Al1 Ru2 Ti1 (P4/mmm) was studied in r2SCAN meta-GGA, where its electronic DOS at the Fermi energy equals 0.62 per eV per atom.